| formula | case | functional | remark | result |
|---|---|---|---|---|
| amorphous In-Ga-Zn-O (In:Ga:Zn = 2:1:1) | O atom (bonded to 2 In, 1 Ga and 1 Zn; 3.58 Å from the defect) at an O vacancy holding one H (charge -1; as H on metal; the missing O was bonded to 3 In and 1 Zn; nearest metals Zn at 1.9 Å, In at 2.2 Å, In at 2.2 Å, In at 2.8 Å and Zn at 3.5 Å) | HSE06 on r2SCAN geometries | such values missed their lab check; a learned potential made the glass; it may ionize in a larger cell; metals trap two of the electrons, and in HSE06 such forms are almost never as stable as charge +1 | electric quadrupole coupling constant C_Q of the O-17 nucleus 2.17 MHz |
| gas-phase dissociative ionization e⁻ + tBuCHO → (CH3)3CCO + H⁺ + 2 e⁻ | parent molecule: 2,2-dimethylpropanal | CCSD(T)//ωB97X-D3(BJ) | - | thermochemical threshold Eth(0 K) 17.37 eV |
| yttrium-doped wurtzite GaN (4.17% of cation sites) | zero stress, single Ga46Y2N48 SQS, homogeneous polarization switching via the nonpolar h-BN-like phase | r2SCAN+rVV10 | - | Psp (half the switching charge along c) 131.3 μC/cm2; mean anion travel with respect to the cation sublattice 1.273 angstrom; anion effective charge Z_eff averaged over its displacement -2.97 e |
| self-trapped holes (a peroxide at charge +2) in amorphous In-Ga-Zn oxide (In:Ga:Zn = 2:1:2) | on atoms within a few Å of an O site at the top of the valence band, originally bonded to In at 2.02 Å, In at 2.08 Å, Zn at 2.14 Å, Fermi level at the conduction band minimum, against the perfect film | r2SCAN | a learned potential made the glass; not checked against measurements, and a related check on crystals missed; one site in one model; includes a lasting rearrangement of the glass; the holes would rather be in the valence band | E_f (q = +2) 2.51 eV |
| amorphous In-Ga-Zn oxide (In:Ga:Zn = 3:1:2) | O atom (bonded to 1 In and 4 Zn at 2.04 to 2.45 Å), defect-free, quenched sample 4 | LAK on r2SCAN geometries | such values missed their lab check; a learned potential made the glass | electric quadrupole coupling constant C_Q of the O-17 nucleus -1.55 MHz |
| molybdenum (111) surface with adsorbed SiH | simulation cell of 1.2 nm² in the surface plane | optB88-vdW//rev-vdW-DF2 | - | average formation energy per adsorbate with respect to SiH4 and H2 gases, 0.8 adsorbates/nm² -1.82 eV; average formation energy per adsorbate with respect to SiH4 and H2 gases, 5.8 adsorbates/nm² -2.11 eV; average formation energy per adsorbate with respect to SiH4 and H2 gases, 9.2 adsorbates/nm² -1.67 eV; average formation energy per adsorbate with respect to SiH4 and H2 gases, 10.0 adsorbates/nm² -1.61 eV; average formation energy per adsorbate with respect to SiH4 and H2 gases, 10.8 adsorbates/nm² -1.50 eV; average formation energy per adsorbate with respect to SiH4 and H2 gases, 11.6 adsorbates/nm² -1.38 eV |
| HI/fluorinated m-HfO2(-111) (18.3 F nm⁻²) | adsorbed without dissociation, 0.76/nm² | r2SCAN+rVV10 | not checked against measurements; the surface is metastable, as it has a lower form; a bond of the surface opens | adsorption energy E_ads (negative = exothermic) -0.39 eV |
| gaseous MoCpH(CO)3 | name: tricarbonyl(cyclopentadienyl)hydridomolybdenum | ωB97X-D3(BJ) | - | Mo partial atomic charge (Hirshfeld) 0.30 e; Hirshfeld charge of the cyclopentadienyl ligand 0.01 e; q_Hirshfeld(terminal H on central Mo) -0.06 e; minimum Hirshfeld fragment charge of one carbonyl ligand -0.09 e; highest Hirshfeld charge on any carbonyl ligand -0.08 e |
| amorphous InGaZnO4 (cooled at 270 K/ps) | O atom (bonded to 2 In and 1 Ga; 3.75 Å from the defect) at interstitial H (charge +1; as a hydroxyl; nearest metals Zn at 2.4 Å, Zn at 2.5 Å, Zn at 2.6 Å, Ga at 2.6 Å and In at 2.6 Å) | LAK on r2SCAN geometries | such values missed their lab check; a learned potential made the glass | electric quadrupole coupling constant C_Q of the O-17 nucleus 2.94 MHz |
| hydroxylated monoclinic ZrO2(001) surface (7.5 bridging OH/nm²) | Mo atom (in ClMoO2; bonded to 2 O and Cl, and to 3 O of the surface) of the adsorbed product of the step O-H* + MoO2Cl2 → O-MoO2Cl* + HCl, at a coverage of 0.93/nm² | HSE06 ΔSCF on r2SCAN+rVV10 geometries | its lab check passed, but had no case like this; its calibration, in a metal, may not carry over; the product may have lower forms; less sure, as electrons probably drifted into a level that the hole pulls down; functionals disagree widely; less sure for a transition metal in a compound | BE(Mo 3d5/2) relative to E_vac of the surface prior to adsorption (single-line experimental calibration) 238.27 eV |
| gas-phase dissociation MnCp(NH2) → Mn(NH2) + Cp | - | PBE0-D3(BJ)//ωB97X-D3(BJ) | not checked against measurements; a ground state's spin is unsure | D_0 3.31 eV |
| amorphous SiO2 with 4.1 OH per nm² | reaction O-H* + SiHCl3 → O-SiCl3* + H2 (first ligand exchange), 1.45 nm² cell | HSE06-D3(BJ)//r2SCAN+rVV10 with a CCSD(T) cluster correction | r2SCAN+rVV10 missed its lab check on barriers; one patch of a glass that a learned potential made | activation energy from the adsorbed state 1.49 eV; transition-state energy relative to the separated reactants 0.76 eV; activation barrier for the reverse reaction, starting from the adsorbed products 2.00 eV; overall ΔE‡ including the desorption step (greatest rise from any state to any that follows it) 1.49 eV |
| Σ3 asymmetric tilt grain boundary joining (44-5) and (-2-27) planes about a [1-10] tilt axis in CsCl-type NiAl | - | r2SCAN | not checked against measurements | work of separation into two free surfaces 4.22 J/m² |
| gas-phase dissociation BCl2(OPh) → BCl2 + OPh | - | r2SCAN-D4//ωB97X-D3(BJ) | not checked against measurements | D_0 4.58 eV |
| otherwise H-passivated Si(001) 2×1 strained −1.5% in plane | reaction Cl* + H* → HCl(g) (recombinative desorption; both atoms leave one Si atom) with both atoms from the first of two neighbouring top atoms that aren't dimerised (SiH-Cl and SiH-H), 2.29 nm² slab cell | transition-state theory on RPBE//r2SCAN+rVV10 | r2SCAN+rVV10 missed its lab check on barriers | log10[k(400 °C)/s⁻¹] -2.6; log10[k(600 °C)/s⁻¹] 1.2; log10[k(800 °C)/s⁻¹] 3.6; log10[k(1000 °C)/s⁻¹] 5.3 |
| a-Al2O3 with OH coverage of 7.2 nm⁻² | surface O atom (bonded to H and 2 Al; donating an H bond to O; 2.5 Å below the adsorbate-free surface's top heavy atom) beside intact adsorbed SiHCl3, at a coverage of 0.90/nm² | r2SCAN ΔSCF on r2SCAN+rVV10 geometries | its lab check passed, but had no case like this; one small patch, and a learned potential made the glass; the surface is metastable, as it has a lower form; at best metastable, as a reacted form is lower; a bond of the surface opens | BE(O 1s) relative to E_vac of the surface prior to adsorption (single-line experimental calibration) 537.93 eV; ΔBE(O 1s) vs. the substrate peak 1.90 eV; initial-state contribution to the O 1s core-level shift relative to the substrate peak 1.39 eV; final-state term of ΔEB(O 1s) relative to the substrate peak 0.51 eV |